HSE06-D3(BJ)//r2SCAN+rVV10 predicts that the reaction O-AlH2(NMe3)* + H2O → O-AlH(OH)(NMe3)* + H2 (co-reactant's ligand exchange; following O-H* + AlH3(NMe3) → O-AlH2(NMe3)* + H2; the grafted Al is bonded to one O of the surface) on α-cristobalite SiO<sub>2</sub>(101) with a single-silanol density of 4.9 nm⁻² (lateral cell size 1.63 nm²) (remark: not checked against measurements) has an initial-state adsorption energy ΔE<sub>ads</sub> (negative if energetically favourable) of -0.76 eV, an energy of reaction ΔE<sub>r</sub> (reactants and products both separated) of -1.38 eV, an energy of the adsorbed products relative to the separated reactants, prior to desorption of -1.48 eV and a ΔE for desorption of the volatile product of 0.09 eV.

rev-vdW-DF2//r2SCAN+rVV10 gives the reaction Ga(CH3)3(g) → Ga(CH3)2* + CH3* (dissociative adsorption; Ga(CH3)2 goes to the N atom and CH3 to the Ga atom) at two bonded surface atoms (bare Ga and bare N) on clean Al0.5Ga0.5N(10-10) (1.27 nm² cell) (remark: not checked against measurements; one random arrangement of the alloy) a binding energy before reaction (negative if bound) of -1.67 eV and an energy of the product relative to the separated reactants of -2.39 eV.

rev-vdW-DF2//r2SCAN+rVV10 gives the etch step (*Si)2(*SiH)SnH + H2O2(g) → (*Si)(*SiH)SnH(OH) + *Si(OH) (H2O2 breaking the Sn-Si back bond; Sn in place of the reacting Si atom) on (100) silicon with a 2×1 dimer reconstruction and every dimer atom singly H-terminated (1.18 nm² slab model) (remark: not checked against measurements) a binding energy of the reactant to the surface (negative if bound) of -0.29 eV and an E(product) − E(separated reactants) of -3.71 eV.

rev-vdW-DF2//r2SCAN+rVV10 predicts that the etch step (*N)2(*NH)SiBr + H2O(g) → (*N)2(*NH)Si(OH) + HBr(g) (H2O replacing Br) on β-Si3N4(0001) with 6.0 NH2 and 6.0 NH per nm² (1.50 nm² cell) (remark: not checked against measurements) has a binding energy of the reactant to the surface (negative if bound) of -0.46 eV, an energy of reaction for infinitely separated reactants and products of 0.08 eV, a ΔE<sub>r</sub> for the most favorable site identified (isolated reactants → isolated products) of -0.29 eV and a ΔE (separated reactants → adsorbed products) of -0.37 eV.